DFT results

crystal & method & average Ir 4f7/2 core-electron binding energy (CEBE) in the core-hole approach [eV] & range of Ir 4f7/2 core-level binding energies across sites [eV] \\
\hline
L10 TiIr & r2SCAN, with a core hole & 60.51 & 0.00 \\